Calculated properties

Calculations on VLaTe$_4$ [P2/m, No. 10] with rVV10 (remark: doubtful: it includes the strain energy of another functional's geometry) yield a heat of formation of -0.56 eV/atom. Calculations on a 2D sheet of Nb$_2$BiInS$_4$Se$_4$ with DFT (r2SCAN) (remark: doubtful) yield an IP of 5.91 eV. With DFT (r2SCAN), we obtain for a 2D sheet of BiTeI (biaxial in-plane strain ε = +1.5%) a computed E$_g$^dir of 2.075 eV. Calculations on Ge$_6$SeTe$_5$ [Cm, No. 8] (under biaxial strain of +1% in the (001) plane) with DFT (r2SCAN) yield a conduction-band effective mass of 0.24 mₑ. With DFT (PBEsol), we obtain for 4H-SiC (under biaxial strain of +1% in the (11$\bar{2}$0) plane) a lowest zone-centre optic mode frequency (negative when imaginary) of 187.5 1/cm and an average ε$_∞$ of 7.259. In experiments on unstrained SiC (4H, P63mc), the electronic permittivity is 6.78 (along c). With TPSS, we obtain for Ni$_3$PdGe$_2$Si$_2$ [Pm, No. 6] (remark: doubtful: it includes the strain energy of another functional's geometry) a heat of formation of -0.40 eV/atom. Calculations on HgSrPBr [Pmm2, No. 25] with PBE+D3(BJ) yield a polycrystalline transverse sound velocity of 1.513 km/s and a θ$_D$ from the mean sound velocity of 162.8 K. With PET-MAD-S 1.6 (machine-learned potential), we obtain for In₄GaAlN₆ [#8] (-2.4% strain applied along the [100] axis) a strain-induced change in total energy of 5.199 meV/atom and a σ (uniaxial, tension positive) of -4.855 GPa. With DFT (PBEsol), we obtain for In$_3$AgAs$_2$Se$_2$ [P$\bar{4}$m2, No. 115] (remark: doubtful) a single-crystal elastic constant C44 of 24.36 GPa, an isotropic Poisson ratio (VRH) of 0.354, a v$_L$ (polycrystal) of 3.721 km/s, a polycrystalline transverse sound velocity of 1.771 km/s and a θ$_D$ from the mean sound velocity of 195.8 K. With SevenNet-0 (machine-learned potential), we obtain for HfNiSi [F-43m] a bulk modulus of 152 GPa. With DFT (PBEsol), we obtain for Ni$_3$Co$_5$SiGe$_3$ [P3m1, No. 156] (under 4 GPa) an a of 3.909 Å, a c-axis lattice parameter of 9.839 Å, a crystallographic density D$_x$ of 9.140 g/cm^3, a nearest-neighbor distance averaged over all atoms of 2.316 Å, a minimum first-shell distance around Si of 2.262 Å and a maximum first-shell bond length around silicon of 2.585 Å. Calculations on Ba$_2$SiMnS$_6$ [P$\bar{3}$m1, No. 164] with MACE-MPA-0 (machine-learned potential) yield a single-crystal elastic constant C11 of 86.65 GPa, a single-crystal elastic constant C12 of 36.70 GPa, a single-crystal elastic constant C13 of 24.89 GPa, a single-crystal elastic constant C33 of 92.87 GPa and a single-crystal elastic constant C44 of -3.07 GPa.